amorphous GaZnO_x (Ga/Zn = 1/5), Zn atom (bonded to 4 O; 3.28 Å from the defect) at an O vacancy with one H 2.6 Å away (charge -1; as H on metal; the missing O was bonded to 1 Ga and 2 Zn; the metals nearest to the vacant site are Zn at 1.4 Å, Zn at 1.5 Å, Zn at 1.8 Å, Ga at 2.5 Å and Zn at 2.9 Å); HSE06 on r2SCAN geometries (remark: such values missed their lab check; a learned potential made the glass; it may ionize in a larger cell; metals trap two of the electrons, and in HSE06 such forms are almost never as stable as charge +1); ⁶⁷Zn C_Q 12.4 MHz
(001)-oriented ferroelectric PbZr₀.₅Ti₀.₅O₃ film (P4mm) sandwiched between short-circuited nickel-terminated NiAl(001) electrodes, 16 cation planes thick, ending in (Zr,Ti)O2 below and PbO above, ordered alloy, CsCl-type NiAl strained to fit the film, abrupt single-domain model; PBEsol on r2SCAN+rVV10 geometries (remark: not checked against measurements); up-polarity energy with respect to down polarity -0.60 J m-2
monoclinic HfO2 in P21/c, Sc on Hf's site next to a vacancy of O, on the O site with 4 Hf neighbours at a mean 2.20 Å, net spin 1 μB at charge 0 and 0 μB at charge -1, in a metastable form at charge 0; r²SCAN (remark: such energies were too low in their lab check); vertical photoluminescence energy for electron capture at charge 0 0.42 eV; vertical electron photoionization energy of the defect in charge state -1 2.26 eV
aluminum arsenide (AlAs) in F4̄3m, As recoil, 4-fold coordinated by Al, 144 atoms in the cell, 0 K, knock-on direction ≈3° from [110] and 33° from an outward bond vector, As atom 4.0 Å ahead and 0.2 Å off that line; r2SCAN molecular dynamics; max. PKA displacement (E_PKA = 20.6 eV) 3.56 Å; max. PKA displacement (E_PKA = 24.8 eV) 4.74 Å; max. PKA displacement (E_PKA = 29.7 eV) 5.15 Å; max. PKA displacement (E_PKA = 32.6 eV) 5.15 Å; max. PKA displacement (E_PKA = 35.7 eV) 5.31 Å
tetragonal (P42/nmc) HfO2 with La on 6.25% of the cation sites and compensating vacancies on 1.56% of the O sites, clamped to the polar phase's (001) plane at 0% biaxial strain, in its own lowest orientation, one quasi-random Hf30La2O63 cell; r2SCAN+rVV10 (remark: the tetragonal cell is distorted, and is tetragonal only on average); Z*(La), mean 4.24 e; Z*(Hf), mean 5.19 e; Z*(O), mean -2.61 e
amorphous Ga₂O₃ with one O atom replaced by Cl, O site originally coordinated by three Ga atoms at 1.83, 1.91 and 1.92 Å; HSE06 (relaxed in HSE06) (remark: a learned potential made the glass; not checked against measurements; one site in one model; may include the glass's own relaxation); Fermi level, counted upwards from the conduction band minimum, at which the ion takes two electrons and parts into a neutral O vacancy and a distant ion (charge +1) -0.28 eV
interstitial oxygen near the interface of SiO₂ on Si₃N₄, 1.4 Å deep in the amorphous Si₃N₄ measured from interface #2, number of Si bonds 2 for charge +2 e and 2 for charge -2 e; HSE (remark: one site in one model); M_tot (spin) for charge state 0 0.00 Bohr magnetons; nearest-neighbor distance of the O atom, to Si, charge state 0 1.616 Å; IAO-based partial atomic charge on O at total charge 0 -0.91 e
ScAl₇N₈ in Cm, niobium atom occupying an aluminum lattice site, ordered alloy, Wyckoff position 2a, coordinated by 4 N at an average distance of 1.91 Å; HSE; ZPL position for hole capture by a center of charge +1 2.83 eV; Franck-Condon shift d_FC for capture of a hole by a center of charge +1 0.77 eV; mean phonon energy ħω for hole capture at q = +1 90 meV; S (Huang–Rhys, lower bound) for h⁺ capture at q = +1 8.6; classical barrier ΔE_b for non-radiative hole capture in the +1 charge state 1.39 eV; peak emission energy E_em for hole capture at charge +1 (if radiative) 2.06 eV
amorphous In-Ga-Zn oxide (In:Ga:Zn = 4:2:3), O atom (neighbours Ga at 1.97 Å (which has 5 O), Zn at 2.06 Å (5 O), In at 2.17 Å (6 O), In at 2.20 Å (5 O)), defect-free, quenched sample 6, 1 eV broadening, energy scale calibrated to ZnO's measured peak; LAK with a full core hole on r2SCAN geometries (remark: such values missed their lab check; a learned potential made the glass); leading-edge position of the O K-edge XAS at σ_abs = 0.25 Mb 531.84 eV; intensity-weighted mean energy of the O K-edge absorption (528–548 eV) 538.80 eV; 1st peak energy in O K-XANES (of 3 peaks) 534.1 eV; position of the 2nd of 3 oxygen K-edge absorption peaks 538.2 eV; E_peak (O K-edge absorption, peak 3 of 3) 540.8 eV
non-crystalline In–Ga–Zn oxide with [In]:[Ga]:[Zn] = 2:1:3, O atom (bonded to 3 In and 1 Zn at 2.04 to 2.33 Å), melt-quench model no. 5, without defects; HSE06 on r2SCAN geometries (remark: such values missed their lab check; a learned potential made the glass); ¹⁷O quadrupole coupling constant (C_Q) -3.97 MHz
amorphous Ga-Zn oxide (Ga:Zn = 1:1), O atom (bonded to 1 Ga and 3 Zn at 1.87 to 2.12 Å), defect-free, quenched sample 8; HSE06 on r2SCAN geometries (remark: such values missed their lab check; a learned potential made the glass); ¹⁷O quadrupole coupling constant (C_Q) 2.50 MHz
(100)-oriented silicon with 10.2 × 10¹⁴ chlorine atoms/cm² added to its bare p(2×2) asymmetric-dimer surface, one impact of a neutral 35 eV Ar atom, θ_i = 0°, aim point 0.1 Å off the centre of the largest gap between the top atoms, impact parameters 0.29 Å to Cl (1.1 Å below the top) and 0.60 Å to Si (3.0 Å below the top), T = 0 K, depth zero at the host's topmost atom and positive inward; r2SCAN molecular dynamics (remark: one trajectory, not a mean); lattice kinetic energy of the slab at time 301.5 fs 11.68 eV; lattice kinetic energy of the slab at time 343.5 fs 10.26 eV